Within B3LYP-D4/C-PCM with no outer waters, aqueous [InCl3(OH)(H2O)2]⁻ (distorted octahedral, singlet) is found to have a highest harmonic wavenumber of 3822 cm-1.
Cu(C₃H₄N₂)(H₂O)₃⁺ (aq) (roughly seesaw, singlet, ligand bound by 1 ring N, protonated at ring N; ligand, in any protonation state: pyrazole) was studied in B3LYP-D4/C-PCM with no outer waters, where its highest harmonic wavenumber equals 3847 cm-1.
the triply charged cation [Bi(NH₃)₃(H₂O)₃]³⁺ in water (roughly octahedral, singlet) was studied in B3LYP-D4/C-PCM with no outer waters, where its highest harmonic wavenumber equals 3823 cm-1.
aqueous [Zn(CH4N2O)(H2O)5]²⁺ (octahedral, singlet, ligand bound by 1 carbonyl O; ligand, in any protonation state: urea) was studied in B3LYP-D4/C-PCM with no outer waters, where its highest harmonic wavenumber equals 3827 cm-1.